Computed values

- Ca-Mg-Ag compound CaMg4Ag2 (P4_2/mnm), (001) face, 9.1 Å thick: PET-OMAD-S (machine-learned potential) surface energy 0.8 J/m²
- chalcostibite copper antimony disulfide: DFT (LDA) electron effective mass 0.34 electron masses
- SrPtH4 (Immm), (001) surface, 14.0 Å film: PET-OMat-S+D3(BJ) (machine-learned potential) surface energy 0.4 J/m²
- Y-Cu-Al compound YCu3Al2 (P6/mmm): hybrid DFT (HSE06) density of states within about 0.4 eV of the Fermi level 0.374 states/eV per atom
- magnesium lanthanum iridium germanide (MgLa2Ir3Ge4) (C222), Sb dopant on a Ge site (site 1 of 3), 1 out of 12: hybrid DFT (HSE06) substitution energy 0.3 eV
- U-Au compound UAu2 (P6/mmm), (10-10) face, 16.6 Å thick: GAM (remark: not the ground state) magnetic moment 1.2 μB per atom
- Ag2ZnSiS2Te2 (Fmm2): optB88-vdW density of states within about 0.4 eV of the Fermi level 0.082 states/eV per atom
- K4H3Cl (Cmmm), Br dopant on a Cl site, 1 out of 8: hybrid DFT (HSE06) computed widest gap near the Fermi level 4.689 eV, computed gap between filled and empty levels 4.689 eV